DFT results

At the optB88-vdW//rev-vdW-DF2 level, BH$_{2}$OC(CH$_{3}$)(CHC(CH$_{3}$)(O)) on Ni(111) (remark: the same calculation in rev-vdW-DF2 missed its lab check on binding energies) shows a ΔG$_{ads}$ (harmonic approximation, 200 °C, 10 Pa) of 0.04 eV, a ΔG$_{ads}$ (harmonic approximation, 300 °C, 10 Pa) of 0.35 eV and a ΔG$_{ads}$ (harmonic approximation, 400 °C, 10 Pa) of 0.65 eV.
At the HSE level, Pt on Si's site in α-quartz SiO2 in P3221 shows a distance between Pt and its nearest neighbor O in the -2 charge state of 2.01 angstrom, a platinum displacement from the lattice site in the -2 charge state of 0.02 angstrom, a distance between Pt and its nearest neighbor O in the -4 charge state of 2.03 angstrom and a platinum displacement from the lattice site in the -4 charge state of 1.31 angstrom.
According to rev-vdW-DF2, SiI3N(C(CH3)(NCH3))(CH3) adsorbed on Si-terminated MnP-type RhSi(011) (axes b < a < c) (remark: this method missed its lab check on binding energies; a lower, chelated state may have been missed) has a ΔG$_{ads}$ (harmonic approximation, 200 °C, 10 Pa) of 0.14 eV, a ΔG$_{ads}$ (harmonic approximation, 300 °C, 10 Pa) of 0.47 eV and a ΔG$_{ads}$ (harmonic approximation, 400 °C, 10 Pa) of 0.80 eV.
According to rev-vdW-DF2//r²SCAN+rVV10, MoCl5 adsorbed on a full inhibitor layer of isopropanol (bound by iPrOH → C3H7O* + ½ H2; 3.9 per nm²) on bare Mo(110) (1.54 nm² cell) (remark: not checked against measurements; the inhibitors move aside, over an unknown barrier) has a molecular ΔE$_{ads}$ (negative for binding) of -4.37 eV.
At the optB88-vdW//r²SCAN+rVV10 level, the reaction O-H* + butanal → O-(butanal·H)* on amorphous HfO2 with 6.7 OH per nm² (1.19 nm² cell) (remark: r2SCAN+rVV10 missed its lab check on barriers; one patch of a glass that a learned potential made; other bonds change too) shows an activation barrier relative to the adsorbed state of 0.79 eV and a saddle-point energy relative to the isolated reactants of -0.45 eV.
At the HSE06+rVV10 on r²SCAN+rVV10 geometries level, one Nb atom on free-standing monolayer h-BN with a six-atom hole (one ring) whose 6 rim atoms each carry one H (remark: the same calculation in r2SCAN+rVV10 missed its lab check) shows an E$_{b}$ at the lowest-energy site, relative to the free atom (positive = bound) of 1.27 eV, a relative energy of the permeation transition state (reference: isolated atom) of -0.68 eV, a lowest-energy-site energy with respect to an adatom on the pristine monolayer of -0.35 eV and a transition-state energy for passing through the sheet, relative to an adatom on the pristine sheet of 0.24 eV.
According to DD-RSH-CAM, an Al dopant on a Si site (AlSi) in zircon-type hafnium silicate (remark: a lower state may be missing; this method missed its lab check) has a (0/-) CTL above the VBM of 1.96 eV and a (0/-) CTL below the CBM of 6.90 eV.
At the r²SCAN level, an O substitutional (OC) in cubic carbon (C) in Fd$\bar{3}$m (ground-state structure at each charge state q) shows a lowest principal elastic dipole moment at charge +1 and E$_{F}$ = E$_{v}$ (positive sign: defect expands the lattice) of 0.8 eV, an intermediate principal component of the defect elastic dipole in charge state +1, Fermi energy at the valence-band maximum, positive for a defect that expands the host of 0.8 eV and a largest eigenvalue of the defect force-dipole tensor at charge +1, with the Fermi level at the valence band edge (positive when the defect expands the lattice) of 22.4 eV.
At the RPBE ΔSCF on r²SCAN+rVV10 geometries level, an O atom (bonded to H and S, and to Ti of the surface) of intact adsorbed MeSO3H on pristine TiN (100) facet (surface coverage 0.86 nm⁻²) (remark: not checked against measurements; at best metastable, as a reacted form is lower) shows a core-level O 1s binding-energy shift (relative to O bonded to H and S in gaseous MeSO3H, after adding the adsorbate-free surface's work function) of -2.70 eV.
At the PBE0-D3(BJ)//ωB97X-D3(BJ) level, the gas-phase dissociative ionization e⁻ + InEt2Cl → InEt2⁺ + Cl + 2 e⁻ (remark: not checked against measurements) shows a thermodynamic threshold energy at 0 K of 9.94 eV.
At the transition-state theory on r²SCAN+rVV10 level, the reaction [C5H14NSi]* + AlCl3 → Cl* + [C5H14NSi]AlCl2* at a full inhibitor layer of (dimethylamino)trimethylsilane (bound by SiMe3(NMe2) → SiC5H14N* + ½ H2; 1.9 per nm²) on pristine Ru(0001) (cell footprint 1.57 nm², gas pressure set to 10 Pa) (remark: not checked against measurements; from a constrained structure, not a true saddle; with estimated vibrations) shows a log₁₀ of the Arrhenius prefactor for the surface reaction starting from the adsorbed state, in s⁻¹, at 250 °C of 13.1 and a log10 of the forward rate constant from the adsorbed state (s⁻¹) at 250 °C of -4.4.
At the r²SCAN-D4/SMD//B3LYP-D4 with 12 explicit outer waters level, the aqueous half-reaction [Sn(H2PO4)(OH)3(H2O)2] + 2 e⁻ ⇌ [Sn(HPO4)(OH)2]²⁻ + 3 H2O (ligand, in any protonation state: phosphate) (remark: the method's mean absolute error on like measurements is 0.30 V) shows a standard half-cell reduction potential versus SHE of -0.13 V.